BaCrNiAs2 (No. 119), at 12 GPa by DFT-PBEsol → net magnetic moment μ 0.35 μB per atom
Sm2O2S (P-3m1) by mTASK → net magnetic moment μ 2.00 μB per atom
HfPd2Mn (No. 139) by DFT (r2SCAN) → net magnetic moment μ 1.02 μB per atom
MnCo3Ga2 (No. 10) by DFT (LDA) → net magnetic moment μ 0.72 μB per atom
R-phase BiFeO3 by AM05 → net magnetic moment μ 0.00 μB per atom; vs observed: BiFeO3 (perovskite): saturation moment per atom = 0.01 μB (in a saturating field, 5 K, weak ferromagnetism of canted antiferromagnet, epitaxial film, SQUID magnetometry)
TiV2Mo (No. 225), on the lattice of TiNb2Mo by OFR2 (remark: doubtful) → net magnetic moment μ 0.74 μB per atom
Hf3VC2N2 (P4mm) by r2SCAN+SOC → net magnetic moment μ 0.24 μB per atom
TiAgAu (No. 107) by PBEsol+SOC → net magnetic moment μ 0.12 μB per atom
FeB (Cmcm) by DFT-PBEsol → net magnetic moment μ 0.56 μB per atom; vs observed: FeB (FeB type, Pnma): saturation moment per atom = 0.56 μB (bulk magnetic measurements)
anti-ThCr2Si2-type Er2BiO2 (No. 139) by DFT (LDA) → net magnetic moment μ 1.13 μB per atom
A-Gd2O3, -2.4% biaxial strain in the (10-10) plane by hybrid DFT (HSE06) → net magnetic moment μ 2.80 μB per atom
Co3Rh (No. 221), on the lattice of Ir3Rh by DFT (LDA) → net magnetic moment μ 1.61 μB per atom